[DFT-r2SCAN] InTi4N3 (space group P63/mmc): phonon-limited resistivity at 300 K along the best direction in r2SCAN, with any correction for spin-orbit coupling = 58.96 μΩ cm
[r²SCAN+rVV10] Ga2GeTe (102) (space group #122): surface energy = 0.76 J/m2
[DFT-r2SCAN] FeCo4 (space group #87): bulk modulus = 204 GPa
[r²SCAN with the gap of HSE06, with independent particles] Ca5Ge2N6 (space group C2/c): highest principal long-wave refractive index = 2.24, energy of the single oscillator that stands for its dispersion = 6.8 eV
[AMSET (on r²SCAN's bands)] Tl2ZnSnTe4 (space group #121): mobility of electrons in the photodiode = 99.8 cm²/(V s), mobility of holes in the photodiode = 28.0 cm²/(V s)
[r²SCAN+U] Fe2GeO5 (space group #2): bulk modulus = 143 GPa
[r²SCAN+rVV10] Zn4TeSe3 (space group #160): density = 5.46 g/cm³, energy above competing phases = 23 meV/atom, cohesive energy = 2.90 eV/atom
[DFT-r2SCAN] Sc3Zn3O (space group #227): net moment = 0.00 μB/atom
[DFT-r2SCAN] VFeAs2 (space group #26): bulk modulus = 86 GPa
[DFT-r2SCAN] MnNi3Ga (100) (space group #15): work function = 4.74 eV
[DFT-r2SCAN] LaAu2Zn3 (space group P6/mmm), (20-21) surface: surface energy = 1.08 J/m2
[DFT-r2SCAN] BaYCuS3 (space group #63): lattice thermal conductivity in its best direction at 300 K by the Boltzmann equation in r2SCAN = 3.49 W/(m K)